[HSE06] MnPdSrGe2 (100) surface [I-4m2], t_film = 8.5 Å: mean density of states in a window of roughly ±0.2 eV centred on E_F = 0.340 states/eV per atom, spin polarisation of the electronic states near the Fermi level = 30.47 %, largest atomic spin magnetic moment = 4.058 μB
[r²SCAN] Pb2RuKO6 (010) surface [P2_1/c], t_film = 9.4 Å: mean density of states in a window of roughly ±0.2 eV centred on E_F = 0.098 states/eV per atom, largest atomic spin magnetic moment = 1.400 μB
[r²SCAN] SnAl3Cu12 [P-6m2]: mean atomic volume = 12.6 A^3/atom
[PET-OMAD-S (machine-learned potential)] Au5Lu2Y [Amm2]: mean atomic volume = 20.9 A^3/atom
[HSE06] YRh4Ga6 [P-6m2], Co substituting for Rh (10-fold site), 1 in 12 (remark: doubtful: a missing or small moment may come from starting with too little spin, or none): mean density of states in a window of roughly ±0.4 eV centred on E_F = 0.299 states/eV per atom
[r²SCAN] Mn2Fe5 [P-1]: a-axis lattice constant = 4.826 Å, b = 5.884 Å, unit-cell parameter c = 6.644 Å, ρ_calc = 7.258 g cm⁻³, mean distance to the closest neighbouring atom = 2.476 Å, minimum atomic pair distance r_min = 2.409 Å
[LDA] NiCo2 (100) surface [I4/mmm], t_film = 6.1 Å (remark: doubtful: it includes the strain energy of another functional's geometry): surface formation energy = 3.33 J/m2
[PBEsol] Cu2LaMgSi2 [C2/m], substitutional platinum on the copper site, 1 in every 8 substituted: mean density of states in a window of roughly ±0.4 eV centred on E_F = 0.368 states/eV per atom
[SCAN+rVV10] NbTa6 (10-11) surface [R-3], t_film = 8.2 Å (remark: doubtful: it includes the strain energy of another functional's geometry): surface formation energy = 2.92 J/m2
[AM05] Rh4As4Te3Se [R3] (remark: doubtful: it includes the strain energy of another functional's geometry): ΔH_f = -0.50 eV atom⁻¹
[PBEsol] Al2Ni2RhIrTi2 [P-4m2], substitutional hafnium on the titanium site, 1 in every 8 substituted: mean density of states in a window of roughly ±0.4 eV centred on E_F = 0.773 states/eV per atom
[HSE06] V2Al2O7 (001) surface [C2/c], t_film = 14.5 Å: E_vac − E_CBM = 4.47 eV